Calculated properties

Task: estimate the PBE0 result for KC2O3F3 (Cm, #8).
Answer: mean atomic volume 20 A^3/atom

Q: What does DFT-HSE06 give for K2NiF4-type MgK2F4?
A: The mean atomic volume is 15 A^3/atom.

Q: What does HSEsol give for AuKCl3 (C2/m, #12)?
A: The magnetization M is 0.0 Bohr magnetons per atom.

Task: estimate the DFT-PBE result for GdMoN2S (Cmcm).
Answer: E_f -1.1 eV atom⁻¹